| Compound | Space group | Case | Functional | Remark | Result |
|---|---|---|---|---|---|
| trigonal SrCa3Zn8 | P3m1 | neutral Sr antisite on the Ca site (next to 3 Ca, 1 Sr and 12 Zn), 36-atom supercell | HSE06 | - | density of states within about 0.4 eV of the Fermi energy 0.380 states/eV per atom |
| trigonal TiTa6Nb2(0001) surface | P-3m1 | film thickness 17.0 Å | rev-vdW-DF2 | - | density of states within about 0.2 eV of the Fermi energy 1.523 states/eV per atom |
| ScMoO2 | R-3m | - | vdW-DF-cx | doubtful: it includes the strain energy of another functional's geometry | ΔH_f -2.32 eV per atom |
| monoclinic Ba6IrO2(010) surface | C2/m | film thickness 8.7 Å | HSE06 | doubtful: it includes the strain energy of another functional's geometry | specific surface energy 0.32 J m-2 |
| Ga3Al2N2P3 | Cm | - | PET-OMAD-S (machine-learned potential) | - | mean atomic volume 15.9 Å³ per atom |
| SrGaSiH | P3m1 | (11-20) surface, 4.2 Å film | r²SCAN | - | calculated VBM–CBM gap 0.80 eV |
| tetragonal Zr2PdAl | P4/mmm | Ta at the Zr position, substituted fraction x = 1/16 | HSE06 | - | energy of substitution 0.63 eV |
| trigonal Ge2BiInTe5 | P3m1 | Ga at the In position, substituted fraction x = 1/4 | r²SCAN | - | density of states within about 0.4 eV of the Fermi energy 0.253 states/eV per atom |
| trigonal RbIrPoO6(11-20) surface | P312 | film thickness 5.5 Å | GGA-PBEsol | - | electron affinity (EA) 5.56 eV |
| Sc3Te2S2 | P-1 | Se substituting for S, 1 in 10 | GGA-PBEsol | - | density of states within about 0.4 eV of the Fermi energy 0.324 states/eV per atom |
| cubic Au4In7Bi | P-43m | Cd at the In position (site 1 of 3), substituted fraction x = 1/14 | PBEsol+SOC | - | density of states within about 0.4 eV of the Fermi energy 0.342 states/eV per atom |
| trigonal HfPd3Ga2 | P-3m1 | Cu at the Pd position (next to 7 Ga, 1 Hf and 6 Pd), substituted fraction x = 1/18 | r²SCAN | - | a-axis lattice constant 4.427 angstrom; cell parameter along the c axis 11.10 angstrom; avg. dopant–NN distance (14 neighbors) 2.853 angstrom; per-atom volume change ΔV/V_0 -0.155 % |